aqueous-phase oxidation of the silicon–hydrogen bond in Si(OH)F2-H by peroxyacetic acid, multistep oxidation in 1 M etchant with 3 extra explicit solvent waters
functional: r2SCAN-D4/SMD//B3LYP-D4
remark: this method missed its lab check
Gibbs energy of the fourth transition state relative to the separated reactants (H-O forms, Si-H breaks and O-O breaks, 25 °C): 37.1 kJ/mol
Gibbs energy of the product complex relative to the separated reactants (25 °C): -438.1 kJ/mol

the aqueous cleavage of the Sb-O bond of Sb(OH)2-OSb(OH)2 (a cluster model of the native oxide of a III-V compound of Sb) by water, 3 further explicit waters, in pure water, associative path
functional: LC-ωPBE-D3(BJ)/SMD//B3LYP-D4
remark: this method missed its lab check; no saddle was found, so a constrained structure stands in for it
Gibbs energy of the fourth transition state relative to the separated reactants (Sb-O breaks, 25 °C): 26.4 kJ/mol

aqueous Si-O scission with H2F3⁻ as the etching species (Si(OSiH3)F2-OSiH3 cluster for SiO2), 3 additional explicit H₂O, etchant at 1 mol L⁻¹, associative reaction path
functional: ωB97M-V/C-PCM//B3LYP-D4
remark: this method missed its lab check
Gibbs energy of the fourth transition state relative to the separated reactants (Si-O breaks, 25 °C): 18.4 kJ/mol
Gibbs energy of the product complex relative to the separated reactants (25 °C): 1.9 kJ/mol

cleavage of the Si–N bond of the silicon nitride cluster model Si(NH2)2(OH)-NHSiH3 by HF in aqueous solution, 3 additional explicit H₂O, etchant at 1 mol L⁻¹, associative reaction path
functional: ωB97M-V/SMD//B3LYP-D4
remark: this method missed its lab check
Gibbs energy of the fourth transition state relative to the separated reactants (Si-F forms, 25 °C): -11.9 kJ/mol
Gibbs energy of the fourth intermediate relative to the separated reactants (adduct, 25 °C): -65.8 kJ/mol
Gibbs energy of the fifth intermediate relative to the separated reactants (adduct, 25 °C): -18.7 kJ/mol
Gibbs energy of the sixth transition state relative to the separated reactants (H transfer, 25 °C): -13.5 kJ/mol
Gibbs energy of the sixth intermediate relative to the separated reactants (adduct, 25 °C): -14.4 kJ/mol
Gibbs energy of the product complex relative to the separated reactants (25 °C): -90.8 kJ/mol

aqueous cleavage of the Si-F bond of Si(OSiH3)3-F (a cluster model of fluorinated SiO2) by water, +3 explicit H2O, pure H2O, associative
functional: r2SCAN-D4/SMD//B3LYP-D4
remark: this method missed its lab check
Gibbs energy of the fourth transition state relative to the separated reactants (Si-F breaks and 2 H transfers, 25 °C): 54.8 kJ/mol
Gibbs energy of the product complex relative to the separated reactants (25 °C): 27.7 kJ/mol

H2SO4-mediated In–As bond scission in the InAs model cluster In(OH)2(H2O)-AsH2 in water, extra explicit H2O: 3, etchant: 1 mol/L, preassociated, pathway: metal binds incoming ligand first
functional: ωB97M-V/C-PCM//B3LYP-D4
remark: this method missed its lab check; no saddle was found, so a constrained structure stands in for it; includes the metal's uptake of water; the metal may hold too few waters
Gibbs energy of the fourth transition state relative to the separated reactants (In-As breaks, 25 °C): -26.6 kJ/mol

cleavage of the Si-N bond in Si(NH2)2F-NHSiH3 (Si3N4 cluster model) by aqueous HF in the presence of H3PO4, 3 more waters included explicitly, 1 mol dm⁻³ etchant with its components already associated, proceeds associatively
functional: PBE0-D3(BJ)/SMD//B3LYP-D4
remark: this method missed its lab check
Gibbs energy of the fourth transition state relative to the separated reactants (2 H transfers, 25 °C): -66.2 kJ/mol
Gibbs energy of the fourth intermediate relative to the separated reactants (adduct, 25 °C): -114.3 kJ/mol
Gibbs energy of the fifth transition state relative to the separated reactants (Si-N breaks, 25 °C): -74.6 kJ/mol
Gibbs energy of the product complex relative to the separated reactants (25 °C): -102.5 kJ/mol

aqueous cleavage of the Si-N bond of SiF3-N(SiH3)2 (a cluster model of silicon nitride) by HO2⁻ (keeping its O-O bond), 3 additional explicit H₂O, etchant at 1 mol L⁻¹, associative reaction path
functional: ωB97M-V/C-PCM//B3LYP-D4
remark: this method missed its lab check
Gibbs energy of the fourth transition state relative to the separated reactants (Si-N breaks, 25 °C): -51.0 kJ/mol
Gibbs energy of the product complex relative to the separated reactants (25 °C): -86.1 kJ/mol

aqueous cleavage of the Ge-N bond of Ge(OH)3-NHGeH3 (a cluster model of germanium oxynitride) by F⁻, 3 additional explicit H₂O, etchant at 1 mol L⁻¹, associative reaction path
functional: ωB97M-V/C-PCM//B3LYP-D4
remark: this method missed its lab check
Gibbs energy of the fourth transition state relative to the separated reactants (Ge-N breaks, 25 °C): 44.3 kJ/mol
Gibbs energy of the product complex relative to the separated reactants (25 °C): 6.8 kJ/mol

H3PO4-mediated Ge–O bond scission in the GeO2 model cluster GeF3-OGe(OH)3 in water, 3 additional explicit H₂O, etchant at 1 mol L⁻¹, associative reaction path
functional: LC-ωPBE-D3(BJ)/SMD//B3LYP-D4
remark: this method missed its lab check
Gibbs energy of the fourth transition state relative to the separated reactants (Ge-O breaks, 25 °C): -5.1 kJ/mol
Gibbs energy of the product complex relative to the separated reactants (25 °C): -49.3 kJ/mol

H2NCH2CH2NH2-assisted aqueous reaction Si(NH2)2F-NHSiH3 + H2O (Si–N cleavage, silicon nitride cluster model), 3 additional explicit H₂O, etchant at 1 mol L⁻¹, associative reaction path
functional: ωB97M-V/C-PCM//B3LYP-D4
remark: this method missed its lab check; in ωB97M-V/SMD it lies below a neighboring minimum, so is no barrier from that side
Gibbs energy of the fourth transition state relative to the separated reactants (Si-N breaks, 25 °C): 19.5 kJ/mol

cleavage of the Si–N bond of the silicon nitride cluster model Si(NH2)2(OH)-N(SiH3)2 by HF in aqueous solution, 3 additional explicit H₂O, etchant at 1 mol L⁻¹, associative reaction path
functional: r2SCAN-D4/SMD//B3LYP-D4
remark: this method missed its lab check; in ωB97M-V/SMD it lies below a neighboring minimum, so is no barrier from that side
Gibbs energy of the fourth transition state relative to the separated reactants (H transfer, 25 °C): -5.9 kJ/mol

Si(SiH3)F2-SiH3 + HF2⁻ + NH4⁺ (aqueous Si–Si cleavage, Si cluster model), 3 more waters included explicitly, 1 mol dm⁻³ etchant with its components already associated, proceeds associatively
functional: ωB97M-V/C-PCM//B3LYP-D4
remark: this method missed its lab check; in ωB97M-V/SMD it lies below a neighboring minimum, so is no barrier from that side
Gibbs energy of the fourth transition state relative to the separated reactants (2 H transfers, 25 °C): 47.8 kJ/mol

silicon nitride wet-etch step in which H2O cleaves the Si-N bond of the model cluster Si(NH2)2F-NHSiH3 in aqueous solution, +3 explicit H2O, pure H2O, associative
functional: ωB97M-V/C-PCM//B3LYP-D4
remark: this method missed its lab check; in ωB97M-V/SMD it lies below a neighboring minimum, so is no barrier from that side
Gibbs energy of the fourth transition state relative to the separated reactants (H transfer, 25 °C): 29.4 kJ/mol

HF-mediated Si–N bond scission in the SiCN model cluster Si(NH2)3-N(CH3)SiH3 in water, 3 additional explicit H₂O, etchant at 1 mol L⁻¹, associative reaction path
functional: PBE0-D3(BJ)/SMD//B3LYP-D4
remark: this method missed its lab check
Gibbs energy of the fourth transition state relative to the separated reactants (Si-N breaks, 25 °C): -6.4 kJ/mol
Gibbs energy of the product complex relative to the separated reactants (25 °C): -83.4 kJ/mol

aqueous-phase silicon–nitrogen bond scission by two HF in silicon nitride modeled as the Si(NH2)2(OH)-NHSiH3 cluster, 3 more waters included explicitly, 1 mol dm⁻³ etchant with its components already associated, proceeds associatively
functional: r2SCAN-D4/SMD//B3LYP-D4
remark: this method missed its lab check; in ωB97M-V/SMD it lies below a neighboring minimum, so is no barrier from that side
Gibbs energy of the fourth transition state relative to the separated reactants (H transfer, 25 °C): -80.8 kJ/mol

aqueous-phase silicon–nitrogen bond scission by two HF in silicon nitride modeled as the SiF3-NHSiH3 cluster, 3 more waters included explicitly, 1 mol dm⁻³ etchant with its components already associated, proceeds associatively
functional: PBE0-D3(BJ)/SMD//B3LYP-D4
remark: this method missed its lab check; no saddle was found, so a constrained structure stands in for it
Gibbs energy of the fourth transition state relative to the separated reactants (Si-N breaks, 25 °C): -15.5 kJ/mol

cleavage of the Si–N bond in the silicon nitride model cluster SiF3-NHSiH3 by aqueous HF2⁻ in the presence of NH4⁺, 3 more waters included explicitly, 1 mol dm⁻³ etchant with its components already associated, proceeds associatively
functional: PBE0-D3(BJ)/SMD//B3LYP-D4
remark: this method missed its lab check; no saddle was found, so a constrained structure stands in for it
Gibbs energy of the fourth transition state relative to the separated reactants (Si-N breaks, 25 °C): -37.8 kJ/mol

cleavage of the Si-N bond in Si(NHSiH3)2F-NHSiH3 (Si3N4 cluster model) by aqueous HF in the presence of HCl, 3 more waters included explicitly, 1 mol dm⁻³ etchant with its components already associated, proceeds associatively
functional: LC-ωPBE-D3(BJ)/SMD//B3LYP-D4
remark: this method missed its lab check; in ωB97M-V/SMD it lies below a neighboring minimum, so is no barrier from that side
Gibbs energy of the fourth transition state relative to the separated reactants (H transfer, 25 °C): -37.2 kJ/mol

HF-mediated Ge–Sn bond scission in the GeSn model cluster GeF3-SnH3 in water, 3 additional explicit H₂O, etchant at 1 mol L⁻¹, associative reaction path
functional: LC-ωPBE-D3(BJ)/SMD//B3LYP-D4
remark: this method missed its lab check; in ωB97M-V/SMD it lies below a neighboring minimum, so is no barrier from that side
Gibbs energy of the fourth transition state relative to the separated reactants (H transfer, 25 °C): 183.4 kJ/mol
Gibbs energy of the fifth transition state relative to the separated reactants (H transfer, 25 °C): 170.5 kJ/mol

H3PO4-aided Si-O hydrolysis step in aqueous etching of Al silicate (cluster model Si(OH)3-OAl(OH)2(H2O)), 3 additional explicit H₂O, etchant at 1 mol L⁻¹, associative reaction path
functional: r2SCAN-D4/SMD//B3LYP-D4
remark: this method missed its lab check; includes the metal's uptake of water; the metal may hold too few waters; forms with a further bridge, which can be much lower, were left out
Gibbs energy of the fourth transition state relative to the separated reactants (Si-O breaks, 25 °C): 43.7 kJ/mol
Gibbs energy of the product complex relative to the separated reactants (25 °C): 4.3 kJ/mol

HF-mediated Si–O bond scission in the SiO2 model cluster SiF3-OSi(OSiH3)3 in water, 3 additional explicit H₂O, etchant at 1 mol L⁻¹, associative reaction path
functional: LC-ωPBE-D3(BJ)/SMD//B3LYP-D4
remark: this method missed its lab check
Gibbs energy of the fourth transition state relative to the separated reactants (Si-O breaks and H transfer, 25 °C): 26.7 kJ/mol
Gibbs energy of the product complex relative to the separated reactants (25 °C): 5.9 kJ/mol

Si-N bond-breaking step for H-rich SiN_x:H or polysilazane (cluster model SiH2(NH2)-NHSiH3) reacting with the HF/H3O⁺ pair in water, 3 more waters included explicitly, 1 mol dm⁻³ etchant with its components already associated, proceeds associatively
functional: r2SCAN-D4/SMD//B3LYP-D4
remark: this method missed its lab check; in ωB97M-V/SMD it lies below a neighboring minimum, so is no barrier from that side
Gibbs energy of the fourth transition state relative to the separated reactants (H transfer, 25 °C): -74.5 kJ/mol

F⁻-induced Si–N bond scission in the SiCN model cluster Si(OH)3-NHSi(CH3)3 in water, 3 additional explicit H₂O, etchant at 1 mol L⁻¹, associative reaction path
functional: r2SCAN-D4/SMD//B3LYP-D4
remark: this method missed its lab check
Gibbs energy of the fourth transition state relative to the separated reactants (Si-N breaks, 25 °C): 34.2 kJ/mol
Gibbs energy of the product complex relative to the separated reactants (25 °C): -12.6 kJ/mol

cleavage of the Si–N bond of the silicon nitride cluster model Si(NH2)3-NHSi(NH2)3 by HF in aqueous solution, 3 additional explicit H₂O, etchant at 1 mol L⁻¹, associative reaction path
functional: LC-ωPBE-D3(BJ)/SMD//B3LYP-D4
remark: this method missed its lab check
Gibbs energy of the fourth transition state relative to the separated reactants (Si-N breaks, 25 °C): -20.6 kJ/mol
Gibbs energy of the product complex relative to the separated reactants (25 °C): -75.6 kJ/mol

the aqueous cleavage of the Si-O bond of SiF3-OSO2OH (a cluster model of SiO2 in sulfuric acid) by acid hydrolysis with H3O⁺, 3 further explicit waters, etchant at 1 mol/L, associative path
functional: ωB97M-V/SMD//B3LYP-D4
remark: this method missed its lab check; probably too high, as the hydronium must stay beside the bond
Gibbs energy of the fourth transition state relative to the separated reactants (Si-O breaks, 25 °C): 10.2 kJ/mol
Gibbs energy of the product complex relative to the separated reactants (25 °C): -2.7 kJ/mol

the aqueous cleavage of the Si-O bond of Si(OH)2F-OSi(OH)3 (a cluster model of SiO2) by water (helped by NH4⁺), 3 further explicit waters, etchant at 1 mol/L, associative path
functional: ωB97M-V/C-PCM//B3LYP-D4
remark: this method missed its lab check; in ωB97M-V/SMD it lies below a neighboring minimum, so is no barrier from that side
Gibbs energy of the fourth transition state relative to the separated reactants (Si-O breaks, 25 °C): 53.6 kJ/mol

Si–N bond rupture in the Si(OSiH3)2(NH2)-NHSiH3 cluster model of silicon oxynitride on acid hydrolysis by H3O⁺ in aqueous medium, 3 additional explicit H₂O, etchant at 1 mol L⁻¹, associative reaction path
functional: PBE0-D3(BJ)/SMD//B3LYP-D4
remark: this method missed its lab check
Gibbs energy of the fourth transition state relative to the separated reactants (Si-N breaks, 25 °C): -10.8 kJ/mol
Gibbs energy of the product complex relative to the separated reactants (25 °C): -47.6 kJ/mol

the aqueous cleavage of the Si-N bond of Si(OH)3-NH2 (a cluster model of silicon nitride) by F⁻, 2 further explicit waters, etchant at 1 mol/L, associative path
functional: LC-ωPBE-D3(BJ)/SMD//B3LYP-D4
remark: this method missed its lab check
Gibbs energy of the fourth transition state relative to the separated reactants (Si-N breaks, 25 °C): 19.1 kJ/mol
Gibbs energy of the product complex relative to the separated reactants (25 °C): -9.4 kJ/mol

hydrolysis by H2O(l) of the Si–N linkage in hydrogen-rich nitride or polysilazane modeled as the SiH(NH2)2-NHSiH3 cluster, +3 explicit H2O, pure H2O, associative
functional: PBE0-D3(BJ)/SMD//B3LYP-D4
remark: this method missed its lab check
Gibbs energy of the fourth transition state relative to the separated reactants (Si-N breaks, 25 °C): 10.1 kJ/mol
Gibbs energy of the product complex relative to the separated reactants (25 °C): -46.4 kJ/mol

wet-etch step in which aqueous OH⁻ and N(CH3)4⁺ together break the Si-O bond of the SiO2 model SiF3-OSi(OH)3, 3 more waters included explicitly, 1 mol dm⁻³ etchant with its components already associated, proceeds associatively
functional: r2SCAN-D4/SMD//B3LYP-D4
remark: this method missed its lab check; the vibrations don't confirm a saddle
Gibbs energy of the fourth transition state relative to the separated reactants (Si-O breaks, 25 °C): -38.0 kJ/mol

HF2⁻-induced splitting of the Si–N bond of the water-solvated silicon nitride cluster Si(NH2)2F-NHSiH3, 6 additional explicit H₂O, etchant at 1 mol L⁻¹, associative reaction path
functional: PBE0-D3(BJ)/SMD//B3LYP-D4
remark: this method missed its lab check
Gibbs energy of the fourth transition state relative to the separated reactants (Si-N breaks, 25 °C): 19.2 kJ/mol
Gibbs energy of the product complex relative to the separated reactants (25 °C): -58.1 kJ/mol